DFT results

When CaAg2GeS4 (space group I222) is calculated with DFT (r2SCAN), the ΔHf is -0.8 eV atom⁻¹. We ran hybrid DFT (HSE06) on Si at the C position in Ta2GaC MAX phase (1 in every 8 substituted) and found that its substitution energy is 4.2 eV. We ran DFT (r2SCAN) on a (010) slab of W2CoNi (space group C2/m, no. 12) (film thickness 6.9 Å) and found that its magnetic moment per atom is 0.4 μB/atom. When a neutral vacancy on the W sublattice (next to 6 Ta and 2 W) in Ta2W3 (space group R-3m, no. 166) (35-atom simulation cell) is calculated with hybrid DFT (HSE06), the DOS within ~0.4 eV of EF is 0.426 states/eV per atom. When a (010) slab of Ti2TaAl3 (space group Cmmm, no. 65) (film thickness 5.9 Å) is calculated with DFT (r2SCAN), the work function Φ is 4.1 eV. When LaLuO2Te (space group I4mm, no. 107) is calculated with DFT (r2SCAN), the V/N is 20 A^3/atom. When the (100) surface of PtB (space group I4/mmm) (3.8 Å film) is calculated with DFT (r2SCAN), the average nearest-neighbor distance is 1.851 angstrom, the geometric slab thickness excluding atomic radii is 1.871 angstrom and the minimum atomic pair distance r_min is 1.649 angstrom. We ran HISS on a two-dimensional structure of VMoNbS6 and found that its valence band maximum below the vacuum level is 6.5 eV.